compound, symmetry, system, theory, remark, result
AgHg2InS4, Cm, "(010) surface, 8.2 Å film", LDA, doubtful: it includes the strain energy of another functional's geometry, surface energy 0.46 J/m²
Y2Pt4InAl(10-10), P-3m1, 3.8 Å thick, r²SCAN+SOC, -, work function 3.61 eV
Hf3Ti2W, Cmmm, -, r²SCAN-L, -, volume 19.6 Å³ per atom
LiHoSe2, R-3m, -, PET-OMat-S+D3(BJ) (machine-learned potential), -, volume 21.8 Å³ per atom
Cd3Y3Au2Ag, P-62m, -, MACE-MPA-0 (machine-learned potential), -, bulk modulus 71 GPa
NdAuSb2, P4/nmm, -, BEEF-vdW, -, density of states within about 0.2 eV of the Fermi level 1.022 states/eV per atom; spin polarisation near the Fermi level 59.82 %; largest spin moment on one atom 3.096 μB
CaPtAl4, P21/m, -, HSE06, -, density of states within about 0.4 eV of the Fermi level 0.266 states/eV per atom
InGaSe3, Cc, -, HSE06, -, theoretical smallest direct gap 1.794 eV